1. CsVTe3 (cesium vanadium telluride) [C2221]: r²SCAN lowest Γ-point phonon frequency excluding acoustic modes (imaginary reported as negative) 31.92 cm⁻¹
2. KIrS2 (potassium iridium sulfide) [P-3m1]: HSE06 lowest Γ-point phonon frequency excluding acoustic modes (imaginary reported as negative) 98.73 cm⁻¹
3. Ga2GeS [I-42d]: PBEsol lowest Γ-point phonon frequency excluding acoustic modes (imaginary reported as negative) 70.93 cm⁻¹
4. Cd3ZnSe4 [R3m]: r²SCAN lowest Γ-point phonon frequency excluding acoustic modes (imaginary reported as negative) 28.18 cm⁻¹, κl,avg (300 K) 4.465 W/(m K), κ_lat ⊥ c at room temperature 4.571 W/(m K), mean κ_lat of the monoisotopic crystal at room temperature 4.548 W/(m K)
5. AlN (aluminum nitride) [R3m]: PBEsol lowest Γ-point phonon frequency excluding acoustic modes (imaginary reported as negative) 136.5 cm⁻¹, κl,avg (300 K) 206.7 W/(m K), κ_lat ⊥ c at room temperature 229.6 W/(m K), mean κ_lat of the monoisotopic crystal at room temperature 206.9 W/(m K) [measured: AlN (phase not stated): thermal conductivity 185 W/(m K) (ceramic, sintered with 5% YF3, yttrium aluminate second phase)]
6. AlB2-type TaB2 [P6/mmm], +2.4% (10-10) biaxial strain: PET-MAD-S 1.6 (machine-learned potential) lowest Γ-point phonon frequency excluding acoustic modes (imaginary reported as negative) 379.4 cm⁻¹
7. orthorhombic CuTe, ε_biax = +4.5% in the (001) plane, all other strains zero: r2SCAN+D3(BJ) lowest Γ-point phonon frequency excluding acoustic modes (imaginary reported as negative) 71.75 cm⁻¹
8. Rh3Pd3Zn3InGa2 [Cmm2]: MACE-MPA-0 (machine-learned potential) lowest Γ-point phonon frequency excluding acoustic modes (imaginary reported as negative) 58.00 cm⁻¹
9. AgCd2InS4 (silver cadmium indium sulfide) [I-42m], -1.5% (001) biaxial strain: PET-OMat-S (machine-learned potential) lowest Γ-point phonon frequency excluding acoustic modes (imaginary reported as negative) 39.88 cm⁻¹
10. InAl2B2N5 [Imm2], -1.5% strain applied along the [001] axis: MACE-MPA-0+D3(BJ) (machine-learned potential) lowest Γ-point phonon frequency excluding acoustic modes (imaginary reported as negative) 121.9 cm⁻¹
11. Cs2MgH4 (cesium magnesium hydride) [I4/mmm], -0.8% strain applied along the [100] axis: r²SCAN lowest Γ-point phonon frequency excluding acoustic modes (imaginary reported as negative) 61.55 cm⁻¹
12. NiSi (nickel silicide) [Pmmn]: PBEsol lowest Γ-point phonon frequency excluding acoustic modes (imaginary reported as negative) 181.6 cm⁻¹